RPBE run on CoSi2 (Fm-3m, no. 225), Nb_i-v_Co complex, in a hole beside the vacant site (remark: not checked against measurements) finished: formation energy relative to that of off-center Nb on Co's site = -0.28 eV, defect formation energy relative to the lowest-energy Nb site at the Co-rich limit where a native defect becomes spontaneous = 1.45 eV, defect formation energy relative to the lowest-energy Nb site at the Si-rich limit where a native defect becomes spontaneous = 0.55 eV, E_f − E_f,min for Nb sites at mid-range chemical potentials = 1.00 eV